Task: estimate the hybrid DFT (HSE06) result for a NaYTl<sub>2</sub>Cl<sub>6</sub>(11-20) slab (R-3) (thickness t = 7.5 Å).
Answer: electron affinity 2.2 eV

Task: estimate the DFT (PBEsol) result for an Y<sub>3</sub>Se<sub>2</sub>(10-10) slab (R-3c) (thickness t = 7.9 Å).
Answer: surface energy per unit area 1.0 J/m²